First-principles data

HfTiCN (R3m) by PBEsol → N(E) within ~0.2 eV of EF 0.295 states/eV per atom, average band velocity magnitude at EF 6.640 10⁵ m/s, unscreened plasma energy averaged over polarisation directions 6.154 eV, in-plane Drude plasma frequency 6.122 eV, c-axis Drude plasma frequency 6.218 eV, orientationally averaged ρλ figure of merit 9.610 10⁻¹⁶ Ω m²